We ran r2SCAN+rVV10 on Pd substituting for Al in Pt3Al [I4/mcm] (1 in 8) and found that its N(E) within ~0.4 eV of EF is 0.709 states/eV per atom.
When Ba3Sr3Mg3Zn2HgN3 [Pmmm, orthorhombic] is calculated with r²SCAN, the calculated energy gap is 0.00 eV.
We ran rVV10 on neutral silicon on the germanium site (SiGe) (site 2 of 2) in ordered Ge0.75Si0.25C [P-6m2, hexagonal] (32-atom supercell, referenced to the pure elements) and found that its E_f is -1.22 eV.
We ran rev-vdW-DF2 on ordered Zr0.5Ti0.5Pd3 [P63/mmc, hexagonal] (remark: doubtful: it includes the strain energy of another functional's geometry) and found that its ΔE_mix vs. P63/mmc TiPd3 and P63/mmc ZrPd3 is 9.805 meV atom⁻¹.
When Ta3VPt8Ni4 [I222, orthorhombic] is calculated with HSE06, the magnetic moment per atom is 0.23 μB per atom.
We ran vdW-DF2 on a zinc substitutional on magnesium (ZnMg) in BaCaMgAu2 [I-4m2, tetragonal] (1/5 substitution) and found that its ΔE_sub is -0.21 eV.
When ScPtPd6 [P4/mmm, tetragonal] is calculated with r²SCAN, the N(E) within ~0.4 eV of EF is 1.118 states/eV per atom.
When the Sc5Ir4Ga (1 1 0) surface [P4/mmm, tetragonal] (film 6.8 angstroms in thickness) is calculated with GGA-PBEsol, the vacuum work function is 4.18 eV.
When SrPt4Ga2 [P42/mnm, tetragonal] is calculated with r2SCAN-L, the N(E) within ~0.4 eV of EF is 0.378 states/eV per atom.
We ran HSE06 on a chromium substitutional on tungsten (CrW) in TiWCo3Al3 [P-4m2, tetragonal] (1/4 substitution) and found that its N(E) within ~0.4 eV of EF is 0.300 states/eV per atom, its degree of spin polarisation around EF is -15.36 %, its net μ_spin per cell is 28.5 μB and its maximum local spin moment is 3.239 μB.
When PbGe3O8 [P2, monoclinic] is calculated with r²SCAN, the conduction-band effective mass is 0.18 m_0.
We ran v2-sregTM on Ta2WMo2Si3 [C2/c] and found that its N(E) within ~0.4 eV of EF is 0.491 states/eV per atom.
When perovskite rubidium manganese trifluoride is calculated with GGA-PBEsol (remark: not the ground state), the calculated energy gap is 1.39 eV.
We ran r²SCAN on Cu2NiAg3Al2 [Pm] and found that its cell volume per atom is 14.2 Å³/atom.
When a (101) film of Mg3AuAg2 (~9 Å thick ({310} of the parent cubic lattice), outermost Ag replaced by Cd) is calculated with GGA-PBEsol, the vacuum work function is 3.71 eV.
When the Hf5Co4Pd (1 0 1) surface [P4/mmm, tetragonal] (film 9.2 angstroms in thickness) is calculated with r2SCAN+rVV10, the N(E) within ~0.2 eV of EF is 0.619 states/eV per atom, the degree of spin polarisation around EF is 37.70 % and the maximum local spin moment is 1.525 μB.
We ran HSE06 on the Y3RhAl3Sn2 (10-10) surface [P-62m, hexagonal] (film 18.6 angstroms in thickness) and found that its calculated energy gap is 0.00 eV.
We ran GGA-PBEsol on a neutral magnesium monovacancy (VMg) in MgHf2C [P63/mmc, hexagonal] (supercell of 32 atoms) and found that its N(E) within ~0.4 eV of EF is 0.644 states/eV per atom.
We ran PBEsol+SOC on Sb substituting for Te (6-fold site) in La2Te3MoO12 [Pnma] (1 in 12) and found that its net μ_spin per cell is 0.999 μB and its maximum absolute m_orb over all atomic sites is 0.005 μB.
When an aluminum substitutional on germanium (AlGe) in ZrPtGe [P63mc, hexagonal] (1/12 substitution) is calculated with GGA-PBEsol, the N(E) within ~0.4 eV of EF is 0.220 states/eV per atom.
We ran HSE06 on the (110) surface of Au3InSb2 [I4/mmm] (5.6 Å film) and found that its vacuum work function is 4.49 eV.
We ran SevenNet-l3i5 (machine-learned potential) on CsHgFCl2 [P21/m, monoclinic] and found that its cell volume per atom is 31.1 Å³/atom.
When BaAu2GaSi [P4/nmm] is calculated with LDA, the N(E) within ~0.4 eV of EF is 0.505 states/eV per atom.
We ran r²SCAN on the hafnium(IV) nitride (11-20) surface [R-3m, rhombohedral] (film 5.1 angstroms in thickness) and found that its ionization potential (IP) is 3.31 eV.